Calculated properties

Calculations on the reaction of MoI₄ with HCl to form MoClI₃ and HI in the gas phase with transition-state theory with Eckart tunneling on PW6B95-D3(BJ)//ωB97X-D3(BJ) (remark: the same calculation in ωB97M-V missed its lab check on rates; part of the path wasn't followed, so the barrier may be higher) yield a log10 of the high-pressure-limit rate constant (cm³ molecule⁻¹ s⁻¹) at 100 °C of -19.4, a log10 of the high-pressure-limit rate constant (cm³ molecule⁻¹ s⁻¹) at 200 °C of -18.0, a log10 of the high-pressure-limit rate constant (cm³ molecule⁻¹ s⁻¹) at 300 °C of -17.0 and a log10 of the high-pressure-limit rate constant (cm³ molecule⁻¹ s⁻¹) at 400 °C of -16.3.
Calculations on the etch step (*N)2(*NH)Si(SH) + HF(g) + H2O(g) → (*N)2(*NH)SiF + H2O(g) + H2S(g) (HF replacing SH, with H2O as the proton's relay) on β-Si₃N₄(0001) with a mixed termination of 6.0 NH₂ nm⁻² and 6.0 NH nm⁻² (1.50 nm² supercell) with transition-state theory on HSE06-D3(BJ)//r²SCAN+rVV10 (remark: r2SCAN+rVV10 missed its lab check on barriers; a barrierless path may exist; a higher saddle may lie on the way) yield a log10 of the elementary-step rate constant in s⁻¹ from the adsorbed state at T = 25 °C of -22.6, a log10 of the elementary-step rate constant in s⁻¹ from the adsorbed state at T = 250 °C of -7.2 and a log10 of the elementary-step rate constant in s⁻¹ from the adsorbed state at T = 600 °C of 1.0.
With DFT-r2SCAN, we obtain for cleavage through a sheet of interstitial Ni in the (111) plane of Si (Fd-3m) (1.95 Ni per nm² or 1 per 4 primitive cells of the plane, neutral cell, cut between atomic planes 2.36 Å apart, with Ni on the relaxed surface after cleaving) a Ni Bader charge of -0.39 e, a nearest Ni–Si separation of 2.243 Å and a signed perpendicular distance Δz of Ni above the outermost atom of the host of -2.30 Å.
Calculations on the water-driven breaking of the Si–O bond in Si(OH)₃–OPO(OH)₂ (model cluster for PSG) in aqueous solution, promoted by H₃PO₄ (associative pathway, 3 additional explicit waters, etchant concentration 1 mol/L) with ωB97M-V/SMD//B3LYP-D4 (remark: this method missed its lab check) yield a Gibbs free energy of activation ΔG‡ at 25 °C for the greatest climb from the reactants or any previously reached minimum of 47.4 kJ mol⁻¹ and a decadic logarithm of the Eyring–Polanyi rate per bond in s⁻¹ at 25 °C with etchant at 1 mol dm⁻³ of 4.5.
Calculations on an O atom (neighbours In at 2.14 Å (which has 5 O), In at 2.15 Å (5 O), In at 2.17 Å (7 O), In at 2.18 Å (6 O)) in a-In–Ga–Zn–O with cation ratio In:Ga:Zn = 10:1:1 (quench 6, defect-free, rearranged to lower energy, 1 eV broadening, energies calibrated to expt. ZnO peak) with LAK with a full core hole on r²SCAN geometries (remark: such values missed their lab check; a learned potential made the glass) yield an O K-edge XANES onset energy at σ = 0.25 Mb of 531.92 eV, a normalized first moment of the O K-edge XAS spectrum over 528–548 eV of 538.36 eV, an E_peak (O K-edge XAS, peak 1 of 2) of 533.7 eV and an O K-edge absorption peak energy (2nd of 2 peaks) of 537.6 eV.
Calculations on the reaction La* + NMe3(g) → La(NMe3)* at a top La atom (originally bonded to 8 Cl) on LaCl₃ (10-10) (surface unit cell of 1.96 nm²) with ωB97M-V//r²SCAN+rVV10 (remark: not checked against measurements) yield a ΔE of ligand uptake of -1.11 eV.
Calculations on the etch step (*O)2SiF2 + ClF3(g) → (*O)SiF3 + *OClF2 (ClF3 breaking the Si-O back bond; once the site has reacted with 1 HF) on amorphous SiO2 with 4.1 F per nm² (at the Si that starts bonded to F at 1.56, F at 1.57, O at 1.60 and O at 1.60 Å, whose 1.60 Å bond breaks, 1.45 nm² cell) with r²SCAN+rVV10 (remark: one patch of a glass that a learned potential made; one site of one small amorphous model; the surface is metastable, as it has a lower form) yield a r(Si–F) (newly formed bond, product) of 1.57 Å and a r(O–Cl) (newly formed bond, product) of 1.80 Å.
Calculations on the gas-phase dissociative electron attachment e⁻ + Co(CO)(NO)(thf) → Co(CO)(thf)⁻ (as loosely held pieces) + NO (thf: tetrahydrofuran) with r²SCAN-D4//ωB97X-D3(BJ) (remark: not checked against measurements; the double hybrid and the other functionals disagree) yield a 0 K thermochemical limit for the reaction of 2.51 eV.
Calculations on a shorted capacitor of wurtzite Al0.67Sc0.33N (0001) between Ti-ended TiN(111) electrodes (8 cation planes thick, ordered alloy with zigzag chains of the rarer cation, rock-salt TiN strained to fit the film, abrupt single-domain model, with Ta in place of the metal of the electrode's first plane at its top interface, at the top electrode) with r²SCAN+rVV10 (remark: this method missed its lab check; the electrode is strained by up to 5.6%; an electrode reconstructed; includes any change in the interface's bonding) yield a ΔφBn on switching P from pointing toward the electrode to pointing away from it of -0.83 eV and an effective interfacial screening length of -0.032 Å.
With ωB97M-V/SMD//B3LYP-D4 with no outer waters and a literature proton hydration energy, we obtain for the aqueous equilibrium [Y(C5H7O2)(H2O)6]²⁺ ⇌ [Y(C5H7O2)(OH)(H2O)5]⁺ + H⁺ (ligand, in any protonation state: acetylacetonate) (remark: this method missed its lab check; the method's mean absolute error on like measurements is 4.1 log units) an acid dissociation constant (pKa) at 25 °C of 8.5 and a ΔrG° at 25 °C of 48.7 kJ mol⁻¹.
Calculations on a titanium interstitial (Tiᵢ) in ZB GaAs (charge +2, spin 1, about C3v symmetry, nucleus: Ga with 4 As at 2.44 to 2.46 Å, 6.21 Å from the atom with the most spin, mean of 3 alike) with DD-PBE0 on HSE06 geometries (remark: the isotropic part lacks core polarization) yield an isotropic hf interaction constant a of ⁶⁹Ga of 4.32 MHz and a b(⁶⁹Ga) (axial hf term, A∥ = a + 2b) of 0.13 MHz.
With DLPNO-CCSD(T)/CBS//B3LYP-D4 plus ωB97M-V/SMD solvation with no outer waters, we obtain for the reaction [WO₂(C₂O₄)(OH)₂]²⁻ + C₂H₂O₄ ⇌ [WO₂(C₂HO₄)(C₂O₄)(OH)]²⁻ + H₂O in aqueous solution (ligand, in any protonation state: oxalate) (remark: not checked against measurements, and ωB97M-V/SMD's mean absolute error on binding constants is 9.3 log units) a decadic logarithm of Keq at 25 °C of 6.7.
With DFT-HSE06, we obtain for a near-interface V_O–S defect in the a-Al₂O₃/β-Ga₂O₃(-201) stack (d_int = 1.1 Å (in a-Al₂O₃, from interface #1)) (remark: one site in one model; a lower structure may be missing; the passivant doesn't stay bonded at the defect; includes a wider rearrangement of the stack; its depth differs with its charge; not checked against measurements) a passivation reaction energy (negative if exothermic) exchanging atoms with orthorhombic S8 (Fermi level at mid-gap of β-Ga2O3) of 0.64 eV and a passivation reaction energy (negative if exothermic) from H2S, releasing H2 (Fermi level at mid-gap of β-Ga2O3) of 1.06 eV.
With r²SCAN on HSE06 geometries, we obtain for a technetium substitutional on aluminum (TcAl) in α-Al₂O₃ (R-3c) (charge +3, spin 1/2, about C1 symmetry, nucleus: Al with 6 O at 1.79 to 2.11 Å, 2.91 Å from the atom with the most spin) (remark: the isotropic part lacks core polarization) an isotropic hyperfine parameter a for ²⁷Al of 19.4 MHz and a ²⁷Al anisotropic hyperfine constant b (A∥ = a + 2b) of 1.76 MHz.
With DFT-HSE06, we obtain for an N atom (bonded to 1 Al at 1.90 Å and 3 Ga at 1.95 to 2.00 Å; 3.1 Å from the defect's centre; 6.1 Å into the Al0.25Ga0.75N from the interface at the Ga face (0001) of GaN) at an N vacancy (charge 0; spin moment 1 μB; 6.1 Å into the Al0.25Ga0.75N from the interface at the Ga face (0001) of GaN) in a stack of pseudomorphic Al0.25Ga0.75N on GaN(0001) (remark: one small model of the interface; the alloy is an ordered stand-in) an IAO atomic charge of nitrogen in the electronic ground state of -0.89 e.
Calculations on an O atom (bonded to 1 Ga and 2 Zn; 2.56 Å from the defect) at an O vacancy holding one H (charge -1; as H on metal; the missing O was bonded to 1 Ga and 3 Zn; nearest metals Ga at 1.7 Å, Zn at 1.8 Å, Zn at 2.3 Å, Zn at 2.6 Å and Zn at 3.1 Å) in amorphous oxide of Ga and Zn in the atomic ratio 1:5 with HSE06 on r²SCAN geometries (remark: such values missed their lab check; a learned potential made the glass; it may ionize in a larger cell; metals trap two of the electrons, and in HSE06 such forms are almost never as stable as charge +1) yield an oxygen-17 quadrupolar coupling C_Q of 4.53 MHz.
With rev-vdW-DF2, we obtain for SiH₄ on Rh(211) in the presence of preadsorbed acac (1.7 ligands/nm²) (1.78 nm² cell, acac: acetylacetonate) (remark: this method missed its lab check on clean surfaces; an adsorbed state may be short-lived; only a state on top of the layer, and a chemisorbed one may have been missed; it may split as it lands) an adsorbate binding energy (negative = attractive) of -0.26 eV.
Calculations on the PtSSe-on-PtSe₂ bilayer, with the PtSSe layer ordered Se-Pt-S upward, going from AbC AbC to AbC BcA stacking by sliding (anion positions in capital letters, lowest plane first, strained to remove the lattice mismatch) with optB86b-vdW (remark: not checked against measurements) yield a unit-cell parameter of 3.666 Å, a change in the electrostatic potential rise from the vacuum below to the vacuum above of -14.3 mV and a switchable 2D sheet polarization (half the size of the change in dipole per area normal to the plane) of 0.063 pC/m.
Calculations on (CH₃)₃CN elimination from Mo((CH₃)₃CN)2(N(CH₃)₂)2* to Mo((CH₃)₃CN)(N(CH₃)₂)2* + (CH₃)₃CN* on Mo(321) with a CO precoverage of 5.4 per nm² (1.67 nm² surface supercell) with r²SCAN+rVV10//rev-vdW-DF2 (remark: the same calculation in rev-vdW-DF2 missed its lab check on clean surfaces' barriers; the barrier may be far too high, as the path may not begin at the reactant's lowest pose; the layer rearranges into a higher form than its reference, and a lower one may exist) yield an Ea from the adsorbed reactant of 0.64 eV and an ETS − E(gas-phase reactant) of -3.13 eV.
Calculations on an ordered monolayer of the carboxylic acid C19H38O2 (R-COOH → RCOO* + ½ H2, R = octadecyl) on clean Al(111) (1-molecule cell, 4.84 molecules/nm²) with rev-vdW-DF2 (remark: this kind of calculation missed its lab check; such changes were mostly too negative; a thicker slab binds a little more weakly) yield a Φ_coated − Φ_uncoated of -1.90 eV.
Calculations on W transport along the Σ7 symmetric tilt grain boundary of fcc Ir (boundary plane (321), tilt axis [-111]) with DFT-PBEsol (remark: the same calculation in r2SCAN missed its lab check) yield a ΔE_sub of W relative to the most stable W state there of 0.00 eV and a relative energy of the substitutional W–vacancy pair on Ir sites, referenced to the most stable W state there of 1.45 eV.
With transition-state theory with Eckart tunneling on CCSD(T)//ωB97X-D3(BJ), we obtain for the gas-phase oxidative-addition pathway from RhCl₃ + GeH₄ to RhH(GeH₃)Cl₃ (remark: the same calculation in ωB97M-V missed its lab check on rates; a ground state's spin is unsure; part of the path wasn't followed, so the barrier may be higher; overstated, as the saddle lies below the reactants; may be far slower at low pressure; its basis overbinds saddles with such heavy atoms, so the barrier is probably too low) a log10 of the high-pressure-limit rate constant (cm³ molecule⁻¹ s⁻¹) at 100 °C of -9.5, a log10 of the high-pressure-limit rate constant (cm³ molecule⁻¹ s⁻¹) at 200 °C of -9.5, a log10 of the high-pressure-limit rate constant (cm³ molecule⁻¹ s⁻¹) at 300 °C of -9.7 and a log10 of the high-pressure-limit rate constant (cm³ molecule⁻¹ s⁻¹) at 400 °C of -10.0.
With LAK on r²SCAN geometries, we obtain for an In atom (bonded to 5 O; 3.82 Å from the defect) at an O vacancy with one H 3.7 Å away (charge -1; as H on metal; the missing O was bonded to 2 In and 2 Zn; the metals nearest to the vacant site are Zn at 1.8 Å, In at 2.0 Å, Zn at 2.3 Å, In at 2.7 Å and In at 3.4 Å) in a-In–Ga–Zn–O with cation ratio In:Ga:Zn = 5:1:6 (remark: such values missed their lab check, which had only other elements; a learned potential made the glass; it may ionize in a larger cell; metals trap two of the electrons, and in HSE06 such forms are almost never as stable as charge +1) a ¹¹⁵In NQCC (C_Q) of 206 MHz.
With DFT-r2SCAN, we obtain for Ga on Ge's site next to a vacancy of Ge in diamond-cubic Ge (Fd-3m) (at the measured lattice, charge -1) (remark: such values missed their lab check; the ground state's spin is unsure; one k-point can split like atoms by about 0.3 eV) a Ge 2p binding energy shift relative to defect-free bulk in the initial-state approximation (single atom 4.9 Å from the defect centre) of -0.13 eV, an initial-state Ge 2p core-level binding energy shift relative to pristine bulk for an atom 5.0 Å from the defect center (3rd highest value among 3 inequivalent site types at that distance) of -0.38 eV, an initial-state chemical shift of the germanium 2p binding energy with respect to the defect-free host, averaged over 2 atoms 5.0 Å from the defect centre (2nd of 3 environments at that distance in descending order of value) of -0.22 eV and an initial-state Ge 2p core-level binding energy shift relative to pristine bulk, averaged over 2 atoms at 5.0 Å from the defect center (highest value among 3 inequivalent site types at that distance) of -0.10 eV.
With r²SCAN+rVV10, we obtain for a surface O atom (bonded to 2 Hf; level with the adsorbate-free surface's top heavy atom) beside intact adsorbed iPrOH on clean m-HfO₂(001) (adsorbed at an areal density of 0.95/nm²) (remark: the surface is metastable, as it has a lower form; at best metastable, as a reacted form is lower; a bond of the surface opens) a d_min(O–Hf) of 1.94 Å and a d_max(O–Hf) of 2.03 Å.
With binary-encounter-Bethe (BEB) theory on G0W0 levels//ωB97X-D3(BJ), we obtain for gaseous Mg(SiH3)Cl (name: chloro(silyl)magnesium) (remark: this method missed its lab check) a maximum total ionisation cross section by electron impact of 11.5 Å².
With LAK on r²SCAN geometries, we obtain for an In atom (bonded to 5 O and 1 H; to 6 O without the defect; 2.26 Å from the defect) at an O vacancy holding two H (charge 0; as two H on metals; the missing O was bonded to 4 In; nearest metals In at 2.1 Å, In at 2.3 Å, In at 2.4 Å, In at 2.8 Å and Zn at 3.7 Å) in amorphous In-Zn oxide (In:Zn = 2:1) (remark: such values missed their lab check, which had only other elements; a learned potential made the glass) a ¹¹⁵In NQCC (C_Q) of -151 MHz.
Calculations on an O atom (bonded to Mo; accepting an H bond from O; one of 2 alike) of intact adsorbed MoO2Cl2 on hydroxylated MgO(111), with 13.1 bridging OH per nm² (coverage 1.09 per nm²) with r²SCAN+rVV10 (remark: a bond of the surface opens) yield a length of the O–Mo bond of 1.70 Å, a d(H···A) of the H-bond accepted from O of 1.91 Å and a height above the topmost non-hydrogen atom of the adsorbate-free surface of 2.4 Å.
Calculations on layered hexagonal GaN co-doped with 8.33 cat% Zn and 8.33 cat% Si, held flat (on a wurtzite-phase (0001) template at -2% epitaxial strain, single quasirandom Ga₄₀Zn₄Si₄N₄₈ supercell) with HSE06 on r²SCAN+rVV10 geometries (remark: this method missed its lab check) yield a computed band gap Eg (counting any defect levels) of 2.9 eV.
Calculations on an O atom (of a hydroxyl; neighbours Ga at 1.93 Å (which has 4 O), Zn at 2.09 Å (4 O); H at 0.971 Å; 0.97 Å from the defect) at interstitial H (charge +1; as a hydroxyl; nearest metals Ga at 2.5 Å, Zn at 2.6 Å, In at 3.0 Å, Zn at 3.0 Å and Zn at 3.1 Å) in a-In–Ga–Zn–O with cation ratio In:Ga:Zn = 1:3:6 with HSE06 on r²SCAN geometries (remark: such values missed their lab check; a learned potential made the glass) yield an oxygen-17 quadrupolar coupling C_Q of -6.28 MHz and an EFG asymmetry parameter η of 0.60.
Calculations on the WOF₃···GeH₃F product complex formed by gas-phase abstraction from WOF₄ by GeH₃ (doublet state) with ωB97M-V//ωB97X-D3(BJ) (remark: not checked against measurements; strong spin-orbit coupling is left out) yield an enthalpy relative to the separated reactants at 298 K of -87.5 kJ mol⁻¹.
Calculations on an O atom (bonded to 1 In and 2 Ga; 3.40 Å from the defect) at an O vacancy (charge 0; the missing O was bonded to 1 In and 2 Ga; nearest metals Ga at 1.6 Å, In at 1.7 Å, Ga at 2.8 Å, Ga at 3.2 Å and Ga at 3.6 Å) in a-In–Ga–Zn–O with cation ratio In:Ga:Zn = 2:3:1 with DFT-r2SCAN (remark: not checked against measurements; a learned potential made the glass; includes a lasting rearrangement of the glass; with the core hole its sign may differ) yield an initial-state O 1s core-level binding energy shift relative to the O average in the defect-free film of 0.29 eV and an O 1s binding energy shift in the initial-state approximation, relative to the same atom without the defect of -0.05 eV.